PBE gives KAuSn$_2$Sb [I4mm] a computed band gap of 0.0 eV.
r2SCAN+rVV10 gives ZnMn$_4$S$_5$ [I$\bar{4}$] a computed band gap of 2.1 eV.
r2SCANh gives Y$_4$P$_3$ [R$\bar{3}$m] a computed band gap of 0.0 eV.
HSE06 gives Cs$_2$HgSn [P3$_1$21] a computed band gap of 0.8 eV.
DD-r2SCANH with spin-orbit coupling predicts that TlSrHfTaO6 [F-43m] has a computed band gap of 3.3 eV.
HSE06 gives NaMgAs [R-3m] a computed band gap of 1.7 eV.
DD-r2SCANH gives LTB [I4$_1$cd] a computed band gap of 10.2 eV. In the lab, it shows an optical gap of 7.3 eV (absorption edge).
PBE predicts that Mg2Cu3Si [P63/mmc] has a computed band gap of 0.0 eV.
r2SCAN+rVV10 predicts that elpasolite Rb2NaBiF6 has a computed band gap of 5.5 eV.
DD-r2SCANH with spin-orbit coupling predicts that La$_2$GaAlO$_6$ [R$\bar{3}$] has a computed band gap of 6.7 eV.
DD-r2SCANH with spin-orbit coupling gives rubidium aluminum molybdate [P$\bar{3}$m1] a computed band gap of 7.3 eV.
r2SCANh gives BaZn(CO$_3$)$_2$ [I$\bar{4}$2d] a computed band gap of 5.7 eV.
HSE06 gives BaAuTeF [Cmce] a computed band gap of 1.8 eV.
PBE predicts that Zr$_2$Rh [I4/mcm] has a computed band gap of 0.0 eV. In experiments on it, the band gap is 0 eV (a metal, no gap).
DD-RSH-CAM with spin-orbit coupling gives Li2ZnGeS4 [No. 82] a computed band gap of 4.8 eV. In experiments on Li2ZnGeS4 (α, orthorhombic), the band gap is 4.07 eV.
HSE06 gives La3MnPO3Te [P4/nmm] a computed band gap of 2.0 eV.